- CoFe2Ni in P4mm, no. 99: MEAM (force field) lowest optical-branch frequency at the BZ center (negative for an imaginary mode) 136.6 cm-1
- Ca2Ni2SiO7 in P-42_1m, no. 113: PBE+U highest spin moment of any atom 2.040 μB
- Sb in Pm-3m, at 2 GPa: LDA (remark: doubtful) density of electronic states g(E) within roughly 0.2 eV on either side of the Fermi level 0.484 states/eV per atom
- Si2GeO6 in C222, no. 21, (100) biaxial strain, ε_∥ = +3%, ε_⊥ = 0: PBE0@PBE calculated direct band gap 6.689 eV
- ordered W0.5Mo0.5N in Pmm2, no. 25, uniaxial strain ε = +1.5% along [010]: SevenNet-l3i5 (machine-learned potential) lowest optical-branch frequency at the BZ center (negative for an imaginary mode) 32.85 cm-1
- Zn3P2 in Pn-3m: PW91 calculated bandgap 0.00 eV; vs observed: Zn3P2 (P42/nmc): band gap = 1.5 eV (300 K, direct)
- ZrRh in Pm-3m: vdW-DF-C09 density of electronic states g(E) within roughly 0.2 eV on either side of the Fermi level 0.927 states/eV per atom, average Fermi velocity 5.614 10⁵ m/s
- CrTaS4 in Cmmm, on the lattice of CrTaSe4: PBEsol mean nearest-neighbor separation 2.425 Å, average distance from the S site to its 3 nearest neighbors 2.487 Å